First-principles data

According to r²SCAN, the (100) face of spinel CdSc₂S₄ (remark: may be polar) has a surface energy of 0.8 J/m2.
At the r²SCAN level, the (001) face of Mg₂AlO₂(BO₃) in Pbam, no. 55 (remark: may be polar) shows a surface energy of 1.6 J/m2.
According to r²SCAN, the (111) face of Tm₄Rh₇Ge₆ in Im3̄m, no. 229 has a surface energy of 1.6 J/m2.
According to r²SCAN, the (011̄2) face of nordenskiöldine (CaSn(BO₃)₂) has a surface energy of 0.9 J/m2.
At the r2SCAN+rVV10 level, the (110) face of ordered SbTe₀.₅S₂.₅ in Pmmn, no. 59 (remark: perhaps lowered by a distortion) shows a surface energy of 0.3 J/m2.
According to r²SCAN, the (101̄0) face of BaCa₂In₆O₁₂ in P6̄, no. 174 has a surface energy of 1.2 J/m2.
According to r²SCAN, the (213̄1) face of Chevrel-phase YMo₆Se₈ (remark: perhaps lowered by a distortion) has a surface energy of 0.5 J/m2.
According to r2SCAN+rVV10, the (201) face of Cs₂TiS₃ in Cmcm, no. 63 has a surface energy of 0.3 J/m2.
At the r2SCAN+U+rVV10 level, the (001) face of NiPt₃O₆ in Cmmm, no. 65 shows a surface energy of 1.9 J/m2.
According to r²SCAN, the (112̄2) face of SrTa₄O₁₁ in P6₃22, no. 182 has a surface energy of 1.3 J/m2.
At the r²SCAN level, the (111) face of FeCo in Fd3̄m, no. 227 shows a surface energy of 2.6 J/m2.
According to r²SCAN, the (100) face of CeIrSi₃ in I4mm, no. 107 has a surface energy of 1.4 J/m2.
At the r²SCAN level, the (110) face of MgHfCu₄ in F4̄3m, no. 216 shows a surface energy of 1.8 J/m2.
At the r²SCAN level, the (102) face of LaZn₂PN₄ in I4̄2m, no. 121 shows a surface energy of 1.5 J/m2.
At the r²SCAN level, the (131) face of Zr₅NiSb₉ in P4/n, no. 85 (spin-unpolarized) shows a surface energy of 0.9 J/m2.
At the RPBE level, the (103) face of tetragonal diiron boride in I4/mcm, no. 140 shows a surface energy of 2.6 J/m2.
At the r2SCAN+rVV10 level, the (110) surface of ZrPtCu4 in F-43m shows a surface energy of 2.4 J/m2.
According to PBEsol, the (0001) surface of Hf4C3 in R-3m has a surface energy of 1.9 J/m2.
At the r²SCAN level, the (331) face of Y₂CdIn in Fm3̄m, no. 225 shows a surface energy of 1.1 J/m2.
At the r2SCAN+rVV10 level, the (331) face of Li₂TlBi in Fm3̄m, no. 225 shows a surface energy of 0.5 J/m2.
According to r²SCAN, the (111) face of Y₁₆Rh₁₅Cd in Fm3̄m, no. 225 has a surface energy of 1.4 J/m2.
According to r2SCAN+U+rVV10, the (110) face of orthorhombic perovskite CaVO₃ (remark: perhaps lowered by a distortion) has a surface energy of 1.3 J/m2.
According to r²SCAN, the (111) surface of Ca2Ga3 in Fdd2 has a surface energy of 0.9 J/m2.
At the r²SCAN level, the (010) surface of NbPdB in Cmcm shows a surface energy of 2.0 J/m2.
According to r²SCAN, the (100) face of Pr₄Cu₃Bi₈ in P4̄2m, no. 111 has a surface energy of 0.7 J/m2.
At the r2SCAN+rVV10 level, the (100) face of HoAu₃(NO₂)₄(NO₃)₁₆ in P1̄, no. 2 shows a surface energy of 0.3 J/m2.
At the r²SCAN level, the (112) face of Cu₂GeSe₂S in Imm2, no. 44 shows a surface energy of 0.4 J/m2.
According to r²SCAN, the (111) surface of Hf2TcOs in Fm-3m has a surface energy of 3.0 J/m2.
According to r²SCAN, the (221) face of SrPd₄Si₂ in P4₂/mnm, no. 136 has a surface energy of 1.2 J/m2.
At the r²SCAN level, the (221) surface of LaMg4Al2 in P42/mnm shows a surface energy of 0.8 J/m2.
At the r2SCAN+rVV10 level, the (110) face of ordered In₀.₅Al₀.₅Se in I4/mcm, no. 140 shows a surface energy of 0.2 J/m2.
According to r2SCAN+rVV10, the (201) face of ScZr₂Sb in P4₂/mmc, no. 131 has a surface energy of 1.5 J/m2.